Simulation summary

Formula  Space group  Case  Method  Remark  Result
RhPt4Al5  P4/m  (101)-oriented surface, 11.3 Å thick  DFT-r2SCAN  -  near-Fermi-level density of states (DOS, window half-width ≈ 0.2 eV) 0.360 states/eV per atom
Zn3SSeTe  Imm2  substitutional I on the Se site (I_Se), on 1 of 5 sublattice sites  DFT-r2SCAN  -  unit-cell parameter a 4.107 Å; unit-cell edge length b 4.112 Å; cell parameter along the c axis 17.25 Å; mean dopant–neighbour distance over the 4 closest atoms 2.838 Å; volume change per atom 3.495 %
Ti3FeRu5Si3  Imm2  -  SevenNet-l3i5 (machine-learned potential)  -  shear modulus (VRH average) 56.48 GPa; VRH Young's modulus 158.0 GPa; highest zone-center phonon frequency of the computed cell 315.0 cm⁻¹; excess enthalpy over a mechanical mixture of Fm-3m TiFe2Si and Fm-3m TiRu2Si 25.60 meV atom⁻¹; Poisson's ratio (Hill) 0.399; polycrystalline longitudinal sound velocity 6.415 km/s
TaRu5Al4  P-1  -  DFT-HSE06  -  near-Fermi-level density of states (DOS, window half-width ≈ 0.4 eV) 0.363 states/eV per atom
Sr3Tl6As4P2  P-1  -  DFT-r2SCAN  -  excess enthalpy over a mechanical mixture of R-3m SrTl2As2 and R-3m SrTl2P2 1.843 meV atom⁻¹
Mg3ZnSn2O8  Imm2  -  DFT-HSE06  -  calculated largest energy gap near the Fermi level 4.236 eV; calculated highest occupied to lowest unoccupied eigenvalue gap 4.236 eV
MgHf4Zn  P4/mmm  -  MACE-MPA-0 (machine-learned potential)  -  B0 93 GPa
ZrRhAs  F-43m  (110)-oriented surface, 10.7 Å thick  WC  doubtful: it includes the strain energy of another functional's geometry  surface energy γ 1.94 J m-2
CoAu5In4  Cm  -  DFT-HSE06  -  calculated band gap 0.00 eV
KScIn2Br6  R3  substitutional Cd on the In site (Cd_In) (site 2 of 2), on 1 of 6 sublattice sites  DFT-HSE06  doubtful: it includes the strain energy of another functional's geometry  ΔE_sub 1.03 eV
Ca3EuP2Br2  Pm  -  DFT-HSE06  -  largest atomic spin magnetic moment 6.714 μ_B
Y4Al2O  I4/mmm  (100)-oriented surface, 11.4 Å thick  r²SCAN+rVV10  -  calculated band gap 0.00 eV
Fe4PtPd2Ni3  P4mm  -  DFT-HSE06  -  near-Fermi-level density of states (DOS, window half-width ≈ 0.4 eV) 0.440 states/eV per atom; spin polarisation near the Fermi level -47.24 %; largest atomic spin magnetic moment 3.398 μ_B
Ti4CrPd3  P4/mmm  -  DFT-PBEsol  without LO-TO splitting  highest-frequency Γ mode without LO–TO splitting 313 cm⁻¹
LT-TiPtGe  -  substitutional Lu on the Pt site (Lu_Pt), doped with 12.5% lutetium  BLYP  -  M_tot per cell 3 μ_B
Ti2TaMo6  C2/m  -  PET-MAD-S 1.6 (machine-learned potential)  -  formation energy from the elements -0.10 eV per atom